DFT results

Compound & Space group & Case & Method & Remark & Isotropic component of the ¹⁷⁷Hf hyperfine tensor [MHz] & ¹⁷⁷Hf dipolar HFC A$_{dip}$ (A∥ = A$_{iso}$ + 2A_dip) [MHz] \\
\hline
monoclinic hafnium(IV) oxide & P2$_{1}$/c, No. 14 & pair made of a Mg-on-Hf substitution and a H interstitial defect, charge 0, spin 1/2, about C1 symmetry, nucleus: Hf with 7 O at 2.04 to 2.27 Å, 2.1 Å from the atom with the most spin & HSE & this charge is never the stable one; the isotropic part lacks core polarization & -18.0 & -0.66 \\